First-principles data

Task: estimate the r2SCAN+rVV10 result for Ge-substituted ZrO2 with the tetragonal P42/nmc structure and an Ge cation fraction of 6.25% (in-plane lattice fixed to the polar phase's (001) plane at +2% biaxial strain, most stable orientation of this phase, one Zr30Ge2O64 special quasirandom structure) (remark: the tetragonal cell is distorted, and is tetragonal only on average).
Answer: ECN of Ge 4.0, mean Ge bond length 1.790 Å, ECN of Zr 6.2, mean Zr bond length 2.134 Å, ECN of O 2.9 and mean O bond length 2.100 Å